First-principles data

Calculations on the band of the in-plane vibration of H bonded to three Ru (the lower in wavenumber of 2 such; one mode per cell) at the reacting site before the step NMe2* + H* → HNMe2 (earlier: HNMe2 dissociates at a bond to H) on clean Ru(0001) surface (computational cell 1.0 nm² in area) with DFT-PBEsol (remark: such values missed their lab check in r2SCAN+rVV10) yield an ω_harm of 815 1/cm.
With optB88-vdW//rev-vdW-DF2, we obtain for TaNF₂* dissociation to TaNF* + F* over ε-TaN(101̄1) with N termination (remark: the same calculation in rev-vdW-DF2 missed its lab check) an activation energy (Ea) relative to the adsorbed reactant state of 0.70 eV.